V2RhC [R3m] | DFT (PBEsol) | lowest optical phonon frequency at Γ (imaginary shown as negative): 101.2 1/cm
orthorhombic Ni$_5$Si [Cmmm] | DFT (PBEsol) | lowest optical phonon frequency at Γ (imaginary shown as negative): 186.3 1/cm
cubic NaSrAs [F$\bar{4}$3m] | DFT (PBEsol) | lowest optical phonon frequency at Γ (imaginary shown as negative): 148.2 1/cm
rhombohedral Rh$_2$ZnSn$_4$ [R$\bar{3}$m] | DFT (PBEsol) | lowest optical phonon frequency at Γ (imaginary shown as negative): 58.10 1/cm
tetragonal MgCdZn$_2$O$_4$ [I$\bar{4}$m2] | DFT (PBEsol) | lowest optical phonon frequency at Γ (imaginary shown as negative): 116.5 1/cm
orthorhombic ReFeP [Pnma] | PET-OMat-S (machine-learned potential) | lowest optical phonon frequency at Γ (imaginary shown as negative): 107.4 1/cm
Pd4Ag3Ga [I4/mmm] | MACE-MPA-0 (machine-learned potential) | lowest optical phonon frequency at Γ (imaginary shown as negative): 81.23 1/cm
tetragonal TiIrCoAl [P4mm] | MACE-MPA-0 (machine-learned potential) | lowest optical phonon frequency at Γ (imaginary shown as negative): 139.5 1/cm
Ag2CuInS4 [I-4] | DFT (PBEsol) | lowest optical phonon frequency at Γ (imaginary shown as negative): 52.47 1/cm
tetragonal TiPdAu [I4mm] | DFT (PBEsol) | lowest optical phonon frequency at Γ (imaginary shown as negative): 136.0 1/cm
Rb2SrSn2Se4 [C2/m] | DFT (PBEsol) | lowest optical phonon frequency at Γ (imaginary shown as negative): 30.76 1/cm
cubic Nb$_2$WMo [Fm$\bar{3}$m] | DFT (PBEsol) | lowest optical phonon frequency at Γ (imaginary shown as negative): 175.0 1/cm
Mg2Ag2In [P4/mbm] | PET-OMat-S (machine-learned potential) | lowest optical phonon frequency at Γ (imaginary shown as negative): 43.16 1/cm
CaCu2Si [P63/mmc] | DFT (PBEsol) | lowest optical phonon frequency at Γ (imaginary shown as negative): 60.55 1/cm
monoclinic InMnF$_3$ [C2/m] | DFT (PBEsol) (remark: not the ground state; doubtful: it relaxed to a cell whose proportions differ from the given one's by over 8%) | lowest optical phonon frequency at Γ (imaginary shown as negative): 18.35 1/cm
tetragonal Y$_5$Pd$_4$In [P4/mmm] | MACE-MPA-0 (machine-learned potential) | lowest optical phonon frequency at Γ (imaginary shown as negative): 33.74 1/cm
hexagonal TiNb$_2$C [P6$_3$/mmc] | DFT (PBEsol) | lowest optical phonon frequency at Γ (imaginary shown as negative): -73.15 1/cm
tetragonal ScHfZn$_2$ [P4/mmm] | DFT (PBEsol) | lowest optical phonon frequency at Γ (imaginary shown as negative): 121.7 1/cm
hexagonal Sr$_2$Pt$_3$Zn$_6$ [P$\bar{6}$2m] | DFT (PBEsol) | lowest optical phonon frequency at Γ (imaginary shown as negative): 60.63 1/cm
rhombohedral La$_4$AuAg$_2$Ga [R$\bar{3}$m] | PET-OMAD-S (machine-learned potential) | lowest optical phonon frequency at Γ (imaginary shown as negative): 34.51 1/cm
tetragonal YCo$_2$BGe [I4mm] | DFT (PBEsol) | lowest optical phonon frequency at Γ (imaginary shown as negative): 176.1 1/cm
orthorhombic Au$_8$Ag$_3$Ga$_2$ [Cmmm] | PET-OMat-S (machine-learned potential) | lowest optical phonon frequency at Γ (imaginary shown as negative): 36.59 1/cm
tetragonal TlInF$_3$ [I4/mmm] | DFT (PBEsol) | lowest optical phonon frequency at Γ (imaginary shown as negative): 23.50 1/cm
tetragonal Hf$_4$TiZn$_5$ [P4/mmm] | PET-OMAD-S (machine-learned potential) | lowest optical phonon frequency at Γ (imaginary shown as negative): 52.33 1/cm